Simulation summary

Within r2SCAN+SOC, monoclinic CrF4Sn (space group No. 15) is found to have a magnetic anisotropy constant K of 0.27 MJ/m³ and a magnetocrystalline anisotropy (MCA) of 0.15 meV per magnetic atom.
Within r2SCAN with HSE06 band edges, a W-on-In antisite in monoclinic CuInO8W2 (space group No. 15) (in the growth that favours it most) is found to have a formation energy (E_F = E_g/2) of 3.12 eV.
Cs5IrO6 (space group C2/m) was studied in r²SCAN, where its spin wave stiffness parameter D_sw equals 105 meV Å² and its exchange stiffness constant equals 0.32 pJ/m.
monoclinic Bi2Cs4Hg2Zn (space group No. 12) was studied in r2SCAN+rVV10, where its modulus of the mercury nuclear quadrupole coupling e²Qq/h equals 358 MHz and its maximum mercury nuclear quadrupole resonance (NQR) frequency equals 179 MHz.
The 189Os Mössbauer spectrum of tetragonal OsSi3Th (space group No. 107) was studied in r²SCAN, where its Os quadrupole coupling constant equals -10.12 mm/s, its principal EFG component V_zz at the Os site equals -14.2 ×10²¹ V/m² and its η_Q(Os) equals 0.00.
The 189Os Mössbauer spectrum of triclinic CoO6OsSr2 (space group No. 2) was studied in r²SCAN, where its Os quadrupole coupling constant equals -8.74 mm/s, its principal EFG component V_zz at the Os site equals -12.3 ×10²¹ V/m² and its η_Q(Os) equals 0.64.
Within r²SCAN, the 197Au Mössbauer spectrum of tetragonal Al6AuCuLa2 (space group No. 99) is found to have a QS(Au) of 0.07 mm/s.
Within r2SCAN+SOC, monoclinic Cu2Fe3Pt4 (space group No. 12) is found to have an orbital contribution to the Cu magnetic moment with spins oriented along [1 0 0.27] of -0.001 μB and a Cu orbital magnetic moment (spin quantization axis along b) of -0.003 μB.
Within r²SCAN, Sn on Ga's site next to a vacancy of O in beta-Ga2O3 (space group C2/m) (remark: Sn_Ga–v_O(+3) is lower with its parts further apart) is found to have a binding energy of the complex (energy released on pairing) for Sn_Ga^• + V_O^•• ⇌ (Sn_Ga-V_O)^••• of -1.19 eV.
Within r2SCAN with HSE06 band edges, Mg on Ga's site in Mg2GaPN4 (space group Pmn21) (in the growth that favours it most) (remark: further charges may be stable) is found to have a formation energy (E_F = E_g/2) of 0.10 eV.
Within HSE06+SOC, orthorhombic GeIn2S4 (space group No. 62) is found to have a σ/τ at zero doping and T = 600 K of 1.3e-05 ×10¹⁸ per Ω m s.
The H interstitial in rhombohedral Ba2BiO6Sb (space group No. 148) (in the growth that favours it most) was studied in r2SCAN with HSE06 band edges, where its formation energy in the +1 charge state with the Fermi level at the valence band maximum equals -0.41 eV.
hexagonal BaHg2 (space group No. 191) was studied in r²SCAN, where its principal EFG component V_zz at the Hg site equals 34.9 ×10²¹ V/m², its η_Q(Hg) equals 0.00, its modulus of the mercury nuclear quadrupole coupling e²Qq/h equals 326 MHz and its maximum mercury nuclear quadrupole resonance (NQR) frequency equals 163 MHz.
tetragonal Cu8Ir (space group No. 139) was studied in r²SCAN, where its principal EFG component V_zz at the Ir site equals 3.65 ×10²¹ V/m², its η_Q(Ir) equals 0.00, its modulus of the iridium nuclear quadrupole coupling e²Qq/h equals 72.1 MHz and its maximum iridium nuclear quadrupole resonance (NQR) frequency equals 36.0 MHz.
orthorhombic O7STe2 (space group No. 31) was studied in r2SCAN+rVV10, where its ferroelectric switching barrier (upper bound) equals 140 meV/atom and its polar double-well depth (upper bound) equals 140 meV/atom.
Within r2SCAN+rVV10, Fm-3m ZrO2(110) on P3121 AlPO4(10-10) is found to have an interface separation energy of 1.30 J m⁻² and an interface dipole (ID) of -1.87 eV.